Calculated properties

| crystal | symmetry | method | remark | result |
|---|---|---|---|---|
| Au2 Ga2 Sr1 | Fddd | r2SCAN | doubtful | lattice constant a 5.934 Å; lattice constant c 13.70 Å |
| WMoIr2Ru4 | Amm2 | r2SCAN | - | volume 14 Å³ per atom |